Simulation summary

We ran r2SCAN+rVV10 on 4H-SiC(000-1) with one H per top C atom, after an uptake of 1.0 O nm⁻² (0.98 nm² surface cell) (remark: a rebuilt layer, which a real surface needn't reach; on the hexagonally stacked one of this polytype's two terraces; this method missed its lab check on level shifts) and found that its highest occupied level of the slab's upper half (relative to vacuum) is -4.05 eV and its lowest unoccupied level of the slab's upper half (relative to vacuum) is -1.60 eV. When Ge(100)-(2×1), with one H on each dimer atom, after adsorbing 1.6 HF per nm² (1.28 nm² cell) is calculated with HSE06//r2SCAN+rVV10 (remark: a rebuilt layer, which a real surface needn't reach; r2SCAN+rVV10 missed its lab check on level shifts), the highest occupied level of the slab's upper half (relative to vacuum) is -5.44 eV and the lowest unoccupied level of the slab's upper half (relative to vacuum) is -3.53 eV.